Calculated properties

Co$_3$Fe (Pm$\bar{3}$m) by DFT-LDA (remark: not the ground state) => mass per unit volume 9.947 g/cm^3, mean nearest-neighbour (NN) spacing 2.395 Å, a 3.387 Å, average Co-site bond length (12 nearest neighbors) 2.395 Å
ordered Ti$_{0.25}$Zr$_{0.75}$O$_2$ (Pmm2) by DFT-LDA => mass per unit volume 5.921 g/cm^3, mean nearest-neighbour (NN) spacing 1.999 Å, a 3.514 Å, b-axis length 7.026 Å, lattice constant c 5.107 Å, average Ti-site bond length (8 nearest neighbors) 2.138 Å
CNRuTa (P$\bar{6}$) by r2SCAN meta-GGA => mass per unit volume 11.41 g/cm^3, mean nearest-neighbour (NN) spacing 2.044 Å, a 5.165 Å, lattice constant c 5.821 Å, avg. 1NN shell distance (Ru site) 2.115 Å
Re$_2$S$_3$Se (Cm) by PBE+D3(BJ) => mass per unit volume 8.500 g/cm^3, mean nearest-neighbour (NN) spacing 2.406 Å, a 12.39 Å, b-axis length 3.045 Å, lattice constant c 5.751 Å, lattice parameter β (conventional cell) 99.63 deg
AgO$_4$Pt$_2$Sc (Immm) by DFT (PBEsol) => mass per unit volume 10.53 g/cm^3, mean nearest-neighbour (NN) spacing 2.024 Å, a 3.861 Å, b-axis length 3.946 Å, lattice constant c 12.56 Å, average Sc-site bond length (8 nearest neighbors) 2.291 Å
AlN$_3$P$_2$ (P3m1) by PBE+D3(BJ) => mass per unit volume 3.363 g/cm^3, mean nearest-neighbour (NN) spacing 1.809 Å, a 2.795 Å, lattice constant c 19.11 Å, average P-site bond length (3 nearest neighbors) 1.786 Å
Al$_3$As$_2$P (I$\bar{4}$m2) by DFT (PBE) => mass per unit volume 3.204 g/cm^3, mean nearest-neighbour (NN) spacing 2.439 Å, a 4.001 Å, lattice constant c 16.95 Å, average Al-site bond length (4 nearest neighbors) 2.449 Å
Ba$_2$O$_6$RuZr (P4/mmm) by DFT (PBEsol) (remark: not the ground state) => mass per unit volume 6.811 g/cm^3, mean nearest-neighbour (NN) spacing 2.189 Å, a 4.095 Å, lattice constant c 8.184 Å, average Ru-site bond length (6 nearest neighbors) 2.028 Å
MoReTe$_4$ (Pm) by rVV10 => mass per unit volume 8.163 g/cm^3, mean nearest-neighbour (NN) spacing 2.752 Å, a 6.391 Å, b-axis length 3.548 Å, lattice constant c 14.23 Å, average Re-site bond length (8 nearest neighbors) 2.821 Å
KI (Pm-3m), +1.6% biaxial strain in the (110) plane by DFT (PBEsol) => mass per unit volume 3.573 g/cm^3, mean nearest-neighbour (NN) spacing 3.652 Å, shortest I–X distance (X in the first shell) 3.652 Å, largest I–ligand distance in the first coordination shell 3.723 Å, relative change in the (110) interplanar spacing -1.347 %; vs experiment: unstrained KI (Fm-3m): density = 3.13 g/cm³ (theoretical density)
aluminum by DFT (PBEsol) => mass per unit volume 2.768 g/cm^3, a 4.016 Å; vs experiment: density = 2.7 g/cm³ (cast), a = 4.05 Å (99.971% purity)
O$_9$Sr$_3$Ti$_2$Zr (P4/mmm) by DFT (PBEsol) => mass per unit volume 5.198 g/cm^3, mean nearest-neighbour (NN) spacing 2.121 Å, a 3.995 Å, lattice constant c 11.89 Å, average Sr-site bond length (12 nearest neighbors) 2.818 Å
NbO$_8$Ta$_2$Ti (Pmmm) by DFT (PBE) => mass per unit volume 7.410 g/cm^3, mean nearest-neighbour (NN) spacing 2.016 Å, a 2.967 Å, b-axis length 6.857 Å, lattice constant c 6.945 Å, average Ta-site bond length (6 nearest neighbors) 2.030 Å
BaGeHfO$_6$Sr (F$\bar{4}$3m) by r2SCAN meta-GGA => mass per unit volume 7.489 g/cm^3, mean nearest-neighbour (NN) spacing 2.115 Å, a 7.976 Å, average Ge-site bond length (6 nearest neighbors) 1.920 Å
hafnium diselenide (P6$_3$/mmc) by rev-vdW-DF2 => mass per unit volume 7.500 g/cm^3, mean nearest-neighbour (NN) spacing 2.694 Å, a 3.648 Å, lattice constant c 12.93 Å, average Se-site bond length (3 nearest neighbors) 2.694 Å; vs experiment: HfSe2 (P-3m1): density = 7.46 g/cm³
beta-silicon carbide, -1% uniaxial deformation along [001] by r2SCAN meta-GGA => mass per unit volume 3.240 g/cm^3, mean nearest-neighbour (NN) spacing 1.883 Å, shortest Si–X distance (X in the first shell) 1.883 Å, largest Si–ligand distance in the first coordination shell 1.883 Å, mean transverse strain ε$_{trans}$ 0.250 %; vs experiment: unstrained SiC (3C, F-43m): density = 3.2 g/cm³ (300 K)